Simulation summary

With r2SCAN+rVV10, we obtain for TiCu2Cs2Te4 [C222, No. 21] a mass density of 5.50 g/cm³, a ΔE vs. competing phases of -59 meV/atom and a cohesive energy (E_coh) of 3.62 eV/atom.

Calculations on Pd32C [Pm-3m, No. 221] (NSP calculation) with r2SCAN+rVV10 yield a mass density of 11.85 g/cm³, a cohesive energy (E_coh) of 4.52 eV/atom and a DOS at the Fermi level of 1.801 per eV per atom.

With r2SCAN meta-GGA, we obtain for Mg32Pt16ZnSn15 [Fmm2] a mass density of 7.69 g/cm³, a ΔE vs. competing phases of 12 meV/atom, a cohesive energy (E_coh) of 3.67 eV/atom and a DOS at the Fermi level of 0.15 per eV per atom.

Calculations on GaCuTi2 [P4/mmm, No. 123] with r2SCAN meta-GGA yield a mass density of 6.37 g/cm³, a ΔE vs. competing phases of 28 meV/atom, a cohesive energy (E_coh) of 4.37 eV/atom and a DOS at the Fermi level of 0.51 per eV per atom.

With r2SCAN+U, we obtain for Mo12In11SbO48 [C2/m, No. 12] a mass density of 6.33 g/cm³ and a ΔE vs. competing phases of 17 meV/atom.

Calculations on Th2Ru [I4/mcm] with r2SCAN meta-GGA yield a mass density of 12.29 g/cm³, a ΔE vs. competing phases of 104 meV/atom, a cohesive energy (E_coh) of 6.40 eV/atom and a DOS at the Fermi level of 0.90 per eV per atom.

With GGA-PBEsol, we obtain for Zr2BS [P63/mmc, No. 194] a mass density of 5.85 g/cm³, a ΔE vs. competing phases of 30 meV/atom and a DOS at the Fermi level of 0.48 per eV per atom.

With r2SCAN meta-GGA, we obtain for IrNi3Si2 [Pmc21, No. 26] a mass density of 10.16 g/cm³, a ΔE vs. competing phases of 0 meV/atom, a cohesive energy (E_coh) of 5.62 eV/atom and a DOS at the Fermi level of 0.27 per eV per atom.

With r2SCAN+rVV10, we obtain for La4N2Se3 [C2/c, No. 15] a mass density of 6.00 g/cm³, a ΔE vs. competing phases of -63 meV/atom and a cohesive energy (E_coh) of 5.99 eV/atom.

With r2SCAN meta-GGA, we obtain for MoTe7S8O32 [P1, No. 1] (NSP calculation) a mass density of 3.86 g/cm³ and a cohesive energy (E_coh) of 3.92 eV/atom.

With r2SCAN+rVV10, we obtain for PbTeO3 [P21/m] a mass density of 7.56 g/cm³, a ΔE vs. competing phases of 45 meV/atom and a cohesive energy (E_coh) of 4.05 eV/atom. When PbTeO3 (cubic) is measured, the density is 7.51 g/cm³ (X-ray density).

Calculations on Sc6Se5 [C2/m] with r2SCAN meta-GGA yield a mass density of 4.72 g/cm³, a ΔE vs. competing phases of 58 meV/atom, a cohesive energy (E_coh) of 4.96 eV/atom and a DOS at the Fermi level of 0.56 per eV per atom.

Calculations on Hf3Ni5 [Cmcm] with r2SCAN meta-GGA yield a mass density of 12.05 g/cm³, a ΔE vs. competing phases of 40 meV/atom, a cohesive energy (E_coh) of 5.78 eV/atom and a DOS at the Fermi level of 0.62 per eV per atom.

Calculations on Pt3Hf2 [I4/mmm, No. 139] with r2SCAN meta-GGA yield a mass density of 17.76 g/cm³, a ΔE vs. competing phases of 15 meV/atom, a cohesive energy (E_coh) of 7.14 eV/atom and a DOS at the Fermi level of 0.40 per eV per atom.

Calculations on W7PdSe16 [P1, No. 1] with r2SCAN+rVV10 yield a mass density of 8.74 g/cm³, a ΔE vs. competing phases of 100 meV/atom and a cohesive energy (E_coh) of 4.91 eV/atom.

With r2SCAN+U, we obtain for V12Sr16O39 [P1, No. 1] a mass density of 5.24 g/cm³ and a ΔE vs. competing phases of -3 meV/atom.

Calculations on Ti32ON32 [P-43m, No. 215] (NSP calculation) with r2SCAN meta-GGA yield a mass density of 5.36 g/cm³, a cohesive energy (E_coh) of 6.59 eV/atom and a DOS at the Fermi level of 0.412 per eV per atom.

Calculations on MnCu7La8O24 [Pm-3m, No. 221] with r2SCAN+U yield a mass density of 7.26 g/cm³, a ΔE vs. competing phases of 42 meV/atom and a DOS at the Fermi level of 0.04 per eV per atom.

With r2SCAN meta-GGA, we obtain for FeGa8(BF3)(BF4)7 [P1] a mass density of 2.91 g/cm³, a ΔE vs. competing phases of 101 meV/atom and a cohesive energy (E_coh) of 4.64 eV/atom.

With r2SCAN+rVV10, we obtain for MnKAs [P4/nmm, No. 129] a mass density of 3.86 g/cm³ and a cohesive energy (E_coh) of 3.17 eV/atom.

With r2SCAN+rVV10, we obtain for ZnPtC4N4 [P42/mcm, No. 132] a mass density of 3.20 g/cm³, a ΔE vs. competing phases of 269 meV/atom and a cohesive energy (E_coh) of 5.66 eV/atom.

Calculations on Pb3O2Br2 [Pnma, No. 62] with r2SCAN+rVV10 yield a mass density of 7.68 g/cm³, a ΔE vs. competing phases of -21 meV/atom and a cohesive energy (E_coh) of 3.83 eV/atom.

Calculations on WBa3O6 [Fm-3m, No. 225] with r2SCAN+rVV10 yield a mass density of 6.70 g/cm³, a ΔE vs. competing phases of 118 meV/atom and a cohesive energy (E_coh) of 6.11 eV/atom.

Calculations on Cu2Mg2Ca3P4 [P-3m1, No. 164] with r2SCAN meta-GGA yield a mass density of 3.22 g/cm³, a ΔE vs. competing phases of 16 meV/atom and a cohesive energy (E_coh) of 3.87 eV/atom.

With r2SCAN+U+rVV10, we obtain for Na3NbO4 [Pmn21] (no spin) a mass density of 3.26 g/cm³. Experimentally, Na3NbO4 (cubic) has a density of 3.83 g/cm³.

Calculations on In4Ni2Sc3 [P-6, No. 174] with r2SCAN meta-GGA yield a mass density of 6.84 g/cm³, a ΔE vs. competing phases of -28 meV/atom, a cohesive energy (E_coh) of 3.98 eV/atom and a DOS at the Fermi level of 0.26 per eV per atom.

With r2SCAN meta-GGA, we obtain for BeOsMo [Pnma, No. 62] a mass density of 13.16 g/cm³, a ΔE vs. competing phases of 89 meV/atom, a cohesive energy (E_coh) of 6.00 eV/atom and a DOS at the Fermi level of 0.47 per eV per atom.

With r2SCAN+rVV10, we obtain for MgSiF6 [R-3] a mass density of 3.21 g/cm³, a ΔE vs. competing phases of -73 meV/atom and a cohesive energy (E_coh) of 5.14 eV/atom.

With r2SCAN+rVV10, we obtain for Sr8As5Br [I-4, No. 82] a mass density of 4.55 g/cm³, a ΔE vs. competing phases of -22 meV/atom and a cohesive energy (E_coh) of 3.83 eV/atom.

With r2SCAN+rVV10, we obtain for PbSnS3 [Pnma] a mass density of 5.96 g/cm³, a ΔE vs. competing phases of -17 meV/atom and a cohesive energy (E_coh) of 3.76 eV/atom. Experiment gives it a density of 6.01 g/cm³ (orthorhombic, calculated from X-ray cell).

With r2SCAN meta-GGA, we obtain for Pt3W5 [Cmmm, No. 65] a mass density of 20.24 g/cm³, a ΔE vs. competing phases of 99 meV/atom, a cohesive energy (E_coh) of 7.21 eV/atom and a DOS at the Fermi level of 0.57 per eV per atom.

Calculations on Pd6La2As [Fm-3m, No. 225] with r2SCAN meta-GGA yield a mass density of 9.44 g/cm³, a ΔE vs. competing phases of 64 meV/atom, a cohesive energy (E_coh) of 4.74 eV/atom and a DOS at the Fermi level of 0.58 per eV per atom.